Calculated properties

compound, system, functional, remark, Gibbs free energy of association of the separated reactants into the reactant complex at 25 °C [kJ mol⁻¹], "Gibbs energy of the transition state relative to the separated reactants (Si-O forms, Si-Cl forms, Si-Si breaks, Cl-Cl breaks and 2 H transfers, 25 °C) [kJ/mol]", ΔG of the product complex vs. separated reactants (25 °C) [kJ mol⁻¹]
Cl2-mediated oxidation of the Si-Si bond of SiH3-SiH3 (cluster model for Si) in water, "3 further explicit waters, etchant at 1 mol/L, one-step oxidation", LC-ωPBE-D3(BJ)/SMD//B3LYP-D4, this method missed its lab check, 27.1, 109.9, -362.0